First-principles data

[rev-vdW-DF2//r2SCAN+rVV10] hydroxyl-covered α-Al2O3(0001) surface bearing 15.3 bridging OH groups nm⁻², reaction (O)2Al(OiPr)* + H2O → (O)2Al(OH)* + iPrOH (co-reactant's ligand exchange; following O-H* + AlMe2(OiPr) → O-AlMe(OiPr)* + CH4 and then O-H* + O-AlMe(OiPr)* → (O)2Al(OiPr)* + CH4; the grafted Al is bonded to two O and one OH of the surface), cell cross-section 1.37 nm² parallel to the surface (remark: r2SCAN+rVV10 missed its lab check on barriers): activation barrier (from the adsorbed state) = 0.77 eV, transition-state energy (relative to the separated reactants) = 0.06 eV, reverse barrier (from the adsorbed products) = 0.06 eV, overall barrier (largest rise from any state to a later one, desorption included) = 0.83 eV
[HSE06-D3(BJ)//r2SCAN+rVV10 with a ωB97M-V cluster correction] α-cristobalite SiO2(101) with 4.9 single silanols per nm², reaction O-WF5* + MeOH → O-WF4(OMe)* + HF (co-reactant's ligand exchange; following O-H* + WF6 → O-WF5* + HF; the grafted W is bonded to one O of the surface), 1.63 nm² cell (remark: r2SCAN+rVV10 missed its lab check on barriers): activation barrier (from the adsorbed state) = 1.11 eV, transition-state energy (relative to the separated reactants) = 0.28 eV, reverse barrier (from the adsorbed products) = 0.89 eV
[HSE06-D3(BJ)//r2SCAN+rVV10] clean GaP(110) surface, etch step *Ga + *PH2 + HCl(g) → *Ga-Cl + PH3(g) (HCl turning PH2 into PH3; once the site has reacted with 2 HCl), simulation cell with a 1.25 nm² cross-section parallel to the surface (remark: not checked against measurements; a lower path may exist; the saddle may be that of another motion): activation barrier (from the adsorbed state) = 0.83 eV, transition-state energy (relative to the separated reactants) = 0.38 eV, reverse barrier (from the adsorbed state) = 0.79 eV
[rev-vdW-DF2//r2SCAN+rVV10] hydrogen-passivated Si(100)-2×1 surface with one H bonded to each dimer Si atom, reaction Si-H* + AlCl3 → Si-Cl* + AlHCl2 (ligand's swap with surface hydrogen), calculated in a cell of 1.18 square nanometers (remark: not checked against measurements): activation barrier (from the adsorbed state) = 0.77 eV, transition-state energy (relative to the separated reactants) = 0.02 eV, reverse barrier (from the adsorbed products) = 0.32 eV, overall barrier (largest rise from any state to a later one, desorption included) = 1.22 eV
[rev-vdW-DF2//r2SCAN+rVV10] GaN(0001) with every outermost Ga singly capped (NH2:NH3 = 3:1), etch step *Ga + *NH2 + HCl(g) + H2O(g) → *Ga-Cl + H2O(g) + NH3(g) (HCl turning NH2 into NH3, with H2O as the proton's relay), simulation cell with a 1.05 nm² cross-section parallel to the surface (remark: not checked against measurements; the polar slab has an unscreened field; the saddle may be that of another motion): activation barrier (from an intermediate) = 0.97 eV, transition-state energy (relative to the separated reactants) = -0.40 eV, reverse barrier (from the adsorbed products) = 1.33 eV
[RPBE//r2SCAN+rVV10] H-covered 4H-SiC(000-1) with bilayer steps, apart from the reacting sites, reaction BH2* → BH* + H* (decomposition of an adsorbed fragment; the group's H moves to a surface Si atom that is two bonds from its site) at two neighbouring atoms of a step's edge (Si-BH2 and bare Si), cell cross-section 2.62 nm² parallel to the surface (remark: r2SCAN+rVV10 missed its lab check on barriers; a higher saddle may lie on the way): activation barrier = 0.76 eV, reverse barrier = 0.13 eV
[r2SCAN+rVV10] clean Ge(111)-(2×2) with adatoms, reaction B(CH3)3(g) → B(CH3)2* + CH3* (dissociative adsorption; B(CH3)2 goes to the Ge rest atom and CH3 to the Ge adatom) at an adatom and the nearest rest atom (bare Ge and bare Ge), cell cross-section 1.66 nm² parallel to the surface (remark: this method missed its lab check on barriers): activation barrier (from the adsorbed state) = 1.03 eV, transition-state energy (relative to the separated reactants) = 0.58 eV, reverse barrier = 1.20 eV, overall barrier (largest rise from any state to a later one) = 1.03 eV
[rev-vdW-DF2//r2SCAN+rVV10] hydroxylated monoclinic HfO2(-111), with 2.3 terminal OH and 2.3 bridging OH per nm², reaction W(CO)6 → W(CO)5* + CO (neutral ligand's displacement), 1.31 nm² cell (remark: not checked against measurements; a more strongly bound state lies off this path; the barrier may be largely the molecule's release from another site): activation barrier (from the adsorbed state) = 1.34 eV, overall barrier (largest rise from any state to a later one, desorption included) = 1.34 eV